First-principles data

According to our DFT code (PBE, 216 sites), the VV⁰ defect in cubic SiC with one tin atom in a back position at a strain of (−0.2, −0.2, −0.2)% has a ZFS parameter D of 955.9 MHz, an isotropic hyperfine coupling of ¹³C at C1 of 80.4 MHz and a ¹³C anisotropic hyperfine parameter b (C1 site) of 19.1 MHz.
At the VASP (PBE-D3) level, the C2H4···Ca adsorption complex with Ca embedded in MgO(001) at +1% substrate strain shows a BE of 0.292 eV.
At the optB86b-vdW level, TlAs4O6Br (P6/mmm, No. 191) shows a V/N of 18.4 Å3/atom.
At the r2SCAN+rVV10 level, the (100) surface of β-TaON (P21/c) shows a VBM depth below vacuum of 7.05 eV.